Formula, Space group, Method, Result
YRh2Pt, R-3m, r2SCAN, interband part of Im ε(ω) at a photon energy of 0.5 eV 82; interband part of Im ε(ω) at a photon energy of 0.75 eV 87; interband part of Im ε(ω) at a photon energy of 1 eV 70; interband part of Im ε(ω) at a photon energy of 1.25 eV 55; interband part of Im ε(ω) at a photon energy of 1.5 eV 36; interband part of Im ε(ω) at a photon energy of 2 eV 26
HfCoB₃, Cmcm, r2SCAN, interband part of Im ε(ω) at a photon energy of 3 eV 14; interband part of Im ε(ω) at a photon energy of 5 eV 8.5
Ba₂Ga₃Al₅, P4̄m2, r2SCAN, interband part of Im ε(ω) at a photon energy of 0.5 eV 29; interband part of Im ε(ω) at a photon energy of 0.75 eV 31; interband part of Im ε(ω) at a photon energy of 1 eV 24; interband part of Im ε(ω) at a photon energy of 1.25 eV 22; interband part of Im ε(ω) at a photon energy of 1.5 eV 23; interband part of Im ε(ω) at a photon energy of 2 eV 33
Ca₂NiO₄, I4/mmm, r²SCAN+U, interband part of Im ε(ω) at a photon energy of 0.5 eV 9.2; interband part of Im ε(ω) at a photon energy of 0.75 eV 4.8; interband part of Im ε(ω) at a photon energy of 1 eV 5.1; interband part of Im ε(ω) at a photon energy of 1.25 eV 5.5; interband part of Im ε(ω) at a photon energy of 1.5 eV 3.6; interband part of Im ε(ω) at a photon energy of 2 eV 2.8
BaIn₃Sn₂, C2/m, r2SCAN, interband part of Im ε(ω) at a photon energy of 3 eV 16; interband part of Im ε(ω) at a photon energy of 5 eV 4.3
Au₂InAlSe₄, I4̄, r²SCAN+rVV10, interband part of Im ε(ω) at a photon energy of 0.5 eV 2.8; interband part of Im ε(ω) at a photon energy of 0.75 eV 2.7; interband part of Im ε(ω) at a photon energy of 1 eV 2.7; interband part of Im ε(ω) at a photon energy of 1.25 eV 2.8; interband part of Im ε(ω) at a photon energy of 1.5 eV 3.1; interband part of Im ε(ω) at a photon energy of 2 eV 7.9
Y₆RhS₅, C2/m, r2SCAN, interband part of Im ε(ω) at a photon energy of 3 eV 5.9; interband part of Im ε(ω) at a photon energy of 5 eV 5.2
Ba₄AsI₂Cl, P2/m, r²SCAN+rVV10, interband part of Im ε(ω) at a photon energy of 3 eV 2.4; interband part of Im ε(ω) at a photon energy of 5 eV 3.0
Cu₃SeS₂, Cmcm, r2SCAN, interband part of Im ε(ω) at a photon energy of 0.5 eV 11; interband part of Im ε(ω) at a photon energy of 0.75 eV 4.3; interband part of Im ε(ω) at a photon energy of 1 eV 4.4; interband part of Im ε(ω) at a photon energy of 1.25 eV 4.2; interband part of Im ε(ω) at a photon energy of 1.5 eV 2.0; interband part of Im ε(ω) at a photon energy of 2 eV 2.0
BaPtAg, P-6m2, r2SCAN, interband part of Im ε(ω) at a photon energy of 3 eV 11; interband part of Im ε(ω) at a photon energy of 5 eV 4.1
Hf2PtGe2, C2/m, r2SCAN, interband part of Im ε(ω) at a photon energy of 3 eV 17; interband part of Im ε(ω) at a photon energy of 5 eV 11
MgRuP, P4/nmm, r2SCAN, interband part of Im ε(ω) at a photon energy of 0.5 eV 9.0; interband part of Im ε(ω) at a photon energy of 0.75 eV 2.5; interband part of Im ε(ω) at a photon energy of 1 eV 6.8; interband part of Im ε(ω) at a photon energy of 1.25 eV 11; interband part of Im ε(ω) at a photon energy of 1.5 eV 11; interband part of Im ε(ω) at a photon energy of 2 eV 15
ThB₄, P4/mbm, r2SCAN, interband part of Im ε(ω) at a photon energy of 0.5 eV 36; interband part of Im ε(ω) at a photon energy of 0.75 eV 16; interband part of Im ε(ω) at a photon energy of 1 eV 15; interband part of Im ε(ω) at a photon energy of 1.25 eV 14; interband part of Im ε(ω) at a photon energy of 1.5 eV 14; interband part of Im ε(ω) at a photon energy of 2 eV 13
Nb₃Be₃Ga₂, Cmcm, r2SCAN, interband part of Im ε(ω) at a photon energy of 3 eV 14; interband part of Im ε(ω) at a photon energy of 5 eV 13
ScMoN₂, R3̄m, r2SCAN, interband part of Im ε(ω) at a photon energy of 0.5 eV 11; interband part of Im ε(ω) at a photon energy of 0.75 eV 21; interband part of Im ε(ω) at a photon energy of 1 eV 39; interband part of Im ε(ω) at a photon energy of 1.25 eV 32; interband part of Im ε(ω) at a photon energy of 1.5 eV 20; interband part of Im ε(ω) at a photon energy of 2 eV 11
Ca₅Al₅Bi, P6̄m2, r2SCAN, interband part of Im ε(ω) at a photon energy of 3 eV 14; interband part of Im ε(ω) at a photon energy of 5 eV 5.6